Calculations on the (100) surface of Ba2Mn3As2O2 [I4/mmm] (3.9 Å film) with PBEsol+DMFT (remark: not the ground state) yield a largest long-lived d-shell local moment in the paramagnetic state of 4.594 μB and a largest instantaneous d-shell magnetic moment of 4.633 μB. With r2SCAN+D3(BJ)-ATM, we obtain for a substitutional tungsten impurity at the lanthanum site in rhombohedral LaGaO3 [#167] (1 in every 6 substituted) a total magnetization of the cell of 3 μB and a largest atomic spin magnetic moment of 1.720 μB. With MACE-MPA-0 (machine-learned potential), we obtain for Cd2 Mg2 S3 Te1 [#160] an E_f of -0.87 eV/atom. Calculations on a substitutional niobium impurity at the silicon site (site 1 of 2) in 4H-SiC (1 in every 16 substituted) with HISS yield a calculated width of the largest electronic gap close to EF of 2.710 eV, a calculated E_gap (HOMO-LUMO) of 0.000 eV, a total magnetization of the cell of 1 μB and a largest atomic spin magnetic moment of 0.455 μB. In experiments on undoped SiC (4H, P63mc), the band gap is 3.26 eV (below 5 K). With BLYP, we obtain for a neutral tantalum vacancy (next to 3 N and 3 O) in N1 O2 Sr1 Ta1 [#6] (supercell of 30 atoms) a total magnetization of the cell of 1 μB and a largest atomic spin magnetic moment of 0.347 μB. Calculations on Ir1 La2 Pd1 [#11] with N12 yield a calculated band-gap energy of 0.00 eV. With r2SCAN+SOC, we obtain for the (010) surface plane of Au1 In1 La3 Mg2 Pt2 [#38] (13.2-Å-thick slab) an electron work function of 2.69 eV. Calculations on Au4InBi [Cmcm] with PET-MAD-S 1.6 (machine-learned potential) yield an E_f of -0.06 eV/atom. Calculations on the (11-20) surface of NaRhS2 [P-3m1] (5.4 Å film) with DFT (PBEsol) yield an electron work function of 4.50 eV. Calculations on Ca3 La1 Pd4 [#123] with r2SCAN+SOC yield a DOS near EF (about ±0.4 eV) of 0.353 states/eV per atom. With r2SCAN meta-GGA, we obtain for Ca1 Ga2 O6 Sn1 [#148] a density ρ of 5.061 g/cc, an average distance from each atom to its closest neighbor of 1.992 Å, a unit cell dimension a of 5.201 Å, a unit-cell parameter c of 16.56 Å and an average distance between Ga and its 3 nearest neighbours of 1.934 Å. Calculations on a neutral titanium vacancy (site 2 of 2) in Nb2 Ru6 Ta1 Ti3 [#164] (supercell of 36 atoms) with DFT (PBEsol) yield a DOS near EF (about ±0.4 eV) of 0.779 states/eV per atom.